First-principles data

La4Pt in I4/m, neutral hydrogen in an interstitial position, 25-atom host supercell, chemical potentials taken from the elemental phases by HSE06 (remark: doubtful: it includes the strain energy of another functional's geometry) -> defect formation enthalpy ΔHf -0.8 eV
NiPt4 in I4/m, neutral missing nickel atom, in the platinum-rich limit, using a cell of 30 atoms by PET-OMat-S (machine-learned potential) -> defect formation enthalpy ΔHf 0.8 eV
FeNi5 in Amm2, neutral Fe-on-Ni antisite (site 3 of 5), 36-atom cell, Fe-rich by PBEsol -> defect formation enthalpy ΔHf -0.1 eV
AlF5KRb in Pmmm, neutral rubidium self-interstitial, 32-atom host supercell, chemical potentials taken from the elemental phases by HSE06 (remark: doubtful: it includes the strain energy of another functional's geometry) -> defect formation enthalpy ΔHf 1.8 eV
Ge2Zr3 in P4/mbm, neutral missing germanium atom, in the zirconium-rich limit, using a cell of 30 atoms by LDA (remark: doubtful: it includes the strain energy of another functional's geometry) -> defect formation enthalpy ΔHf 1.6 eV
Sn5Ge3Si4 in P3m1, neutral Sn vacancy (site 5 of 5), 36-atom cell, from the pure elements by LDA (remark: doubtful: it includes the strain energy of another functional's geometry) -> defect formation enthalpy ΔHf 0.4 eV
Y3Ru3Ga8 in C2/m, neutral Ga interstitial, 28-atom cell, from the pure elements by PET-OMAD-S (machine-learned potential) -> defect formation enthalpy ΔHf 1.2 eV
Ti2SnPtS8 in P3m1, neutral S vacancy (site 1 of 8), 36-atom cell, from the pure elements by r2SCAN+rVV10 -> defect formation enthalpy ΔHf 2.2 eV